DFT results

| crystal | symmetry | system | theory | remark | (0/2+) level relative to the valence band maximum [eV] | (0/2+) level's depth below the conduction band minimum [eV] |
|---|---|---|---|---|---|---|
| wurtzite ZnO | P63mc | Sn on Zn's site next to Sn on Zn's site | PBE0 | at or just beyond a band edge in HSE06 | 3.05 | 0.16 |